First-principles data

[r2SCAN meta-GGA] O vacancy near the o-Hf0.5Zr0.5O2(100)/a-SiO2 interface, 0.3 Å into the orthorhombic Hf0.5Zr0.5O2 from interface 2, at a site bonded to 1 Hf + 1 Si + 1 Zr (remark: one site in one model; a metastable level in HSE06; the defect moves or rebonds away from this site; the same calculation in HSE06 missed its lab check): transition level above valence band of orthorhombic Hf0.5Zr0.5O2 (+2/+1) = 3.66 eV, transition level above valence band of orthorhombic Hf0.5Zr0.5O2 (+1/0) = 2.43 eV